With HSE06 on r2SCAN geometries, we obtain for a Ga atom (with a share of the trapped electrons; neighbours O at 1.86, 1.88 and 2.03 Å; nearest metal Ga at 2.55 Å; 1.73 Å from the defect) at an O vacancy holding one H (charge -1; as H on metal; the missing O was bonded to 3 Ga; nearest metals Ga at 1.6 Å, Ga at 1.7 Å, Ga at 2.2 Å, Zn at 3.3 Å and Ga at 3.5 Å) in Ga-Zn-O in the amorphous phase (Ga:Zn at. ratio 2:1) (remark: such values missed their lab check; a learned potential made the glass; metals trap two of the electrons) a C_Q(⁷¹Ga) of 24.2 MHz and an asymmetry ηQ of the quadrupole coupling tensor of 0.50.